A neutral Ba vacancy (site 1 of 2) in Ba3ScFe2O9 in P-3m1 (30-atom cell, from the pure elements) was studied in HSE06 (remark: doubtful: it includes the strain energy of another functional's geometry), where its formation energy equals 9.98 eV. Within PBEsol, a neutral N vacancy (next to 1 Al and 3 Ga) in AlGaN2 in P3m1 (32-atom cell, from the pure elements) is found to have a formation energy of 3.98 eV. A neutral Ag vacancy in AgCu3 in P4/mmm (32-atom cell, Cu-rich) was studied in SOGGA, where its formation energy equals 1.34 eV. Within HSE06, a neutral Tl vacancy in Li2TlI3 in P-4m2 (48-atom cell, from the pure elements) (remark: doubtful: it includes the strain energy of another functional's geometry) is found to have a formation energy of 2.44 eV. Within PET-OMat-S (machine-learned potential), a neutral vacant Si site in Ni2La2GeSi in #187 (24-atom cell, μi = μi(pure element)) is found to have a formation energy of 2.24 eV. Within HSE06, a neutral vacant Mg site (site 2 of 3) in Ta3Mg5N8 in #166 (32-atom cell, μi = μi(pure element)) (remark: doubtful: it includes the strain energy of another functional's geometry) is found to have a formation energy of 2.79 eV. Within BEEF-vdW, a neutral Ga vacancy (10-fold site) in MnFe6Ga6 in Immm (26-atom cell, from the pure elements) (remark: doubtful: it includes the strain energy of another functional's geometry) is found to have a formation energy of 1.36 eV. Neutral H in an interstitial position in Sn2GeS2Se4 in #156 (36-atom cell, μi = μi(pure element)) was studied in optB86b-vdW (remark: doubtful: it includes the strain energy of another functional's geometry), where its formation energy equals -0.15 eV. A neutral Si-on-Pd antisite defect in Pd2HfSi2 in #139 (25-atom cell, μi = μi(pure element)) was studied in PET-OMAD-S (machine-learned potential), where its formation energy equals 1.65 eV. Neutral O in an interstitial position in Zr3MgN in #47 (30-atom cell, μi = μi(pure element)) was studied in LDA (remark: doubtful: it includes the strain energy of another functional's geometry), where its formation energy equals -5.28 eV. Within r2SCAN, a neutral vacant As site (site 5 of 5) in Al3Ga4P2As5 in #8 (42-atom cell, μi = μi(pure element)) is found to have a formation energy of 4.34 eV. A neutral vacant Si site (site 3 of 4) in Ge5Si4C in #8 (30-atom cell, μi = μi(pure element)) was studied in PBEsol, where its formation energy equals 0.65 eV. Within PBEsol, a neutral Si interstitial in La2Pt4AlSi3 in C222 (30-atom cell, from the pure elements) is found to have a formation energy of 1.71 eV. Within HSE06, a neutral Sb-on-P antisite defect in In3PSb2 in #164 (24-atom cell, μi = μi(pure element)) (remark: doubtful: it includes the strain energy of another functional's geometry) is found to have a formation energy of 0.19 eV. Within r2SCAN, a neutral Pb-on-S antisite defect (site 1 of 3) in CdPb4S5 in #71 (30-atom cell, μi = μi(pure element)) is found to have a formation energy of 3.60 eV. A neutral Sc-on-Au antisite in Sc3Au2CuZn3 in P31m (27-atom cell, from the pure elements) was studied in PET-MAD-S 1.6 (machine-learned potential) (remark: doubtful: it relaxed to a cell whose proportions differ from the given one's by over 8%), where its formation energy equals 2.85 eV. Within OFR2, a neutral Hf-on-Ta antisite defect (site 1 of 5) in Ta7HfC8 in #10 (32-atom cell, μi = μi(pure element)) (remark: doubtful: it includes the strain energy of another functional's geometry) is found to have a formation energy of -1.09 eV. Within r2SCAN, a neutral F self-interstitial in Pd2CsF5 in #12 (32-atom cell, μi = μi(pure element)) (remark: doubtful: the cells may differ in a second way, such as a distortion that only some of them made, so their differences needn't come from the stated change) is found to have a formation energy of -1.43 eV. Within optB86b-vdW, a neutral Rh-on-Pt antisite defect in PtRh3 in #194 (supercell of 24 atoms, under platinum-rich conditions) (remark: doubtful: it includes the strain energy of another functional's geometry) is found to have a formation energy of -0.05 eV. Within HSE06, a neutral Li-on-Pt antisite defect in AlPtLi2 in #216 (64-atom cell, μi = μi(pure element)) (remark: doubtful: it includes the strain energy of another functional's geometry) is found to have a formation energy of 2.67 eV. A neutral vacant Sb site in ZnRhSb in #216 (24-atom cell, μi = μi(pure element)) was studied in r2SCAN+rVV10+SOC (remark: doubtful: it includes the strain energy of another functional's geometry), where its formation energy equals 2.90 eV. A neutral vacant Fe site in Fe2BaC2 in #139 (25-atom cell, μi = μi(pure element)) was studied in HSE06 (remark: doubtful: it includes the strain energy of another functional's geometry), where its formation energy equals 1.04 eV. A neutral vacant F site (next to 1 Al) in H2PbAlO2F3 in #2 (36-atom cell, μi = μi(pure element)) was studied in r2SCAN+rVV10 (remark: doubtful: it includes the strain energy of another functional's geometry), where its formation energy equals 6.23 eV. Within r2SCAN, a neutral vacant F site in tavorite-type CoLiSO4F (32-atom cell, μi = μi(pure element)) is found to have a formation energy of 5.62 eV.